Calculated properties

Calculations on a single In adatom on Ag(111) with r2SCAN+rVV10 yield a distance to the closest Ag atom at the transition state for the easiest surface hop of 2.81 Å, a saddle-point height over the outermost atom of the clean surface, lowest-energy hopping path of 2.33 Å, a net atomic charge from Bader analysis at the saddle of the easiest hop of 0.40 e and a magnitude of the Hirshfeld atomic spin population N↑ − N↓ of the adatom at the easiest hop's saddle point of 0.00 μB.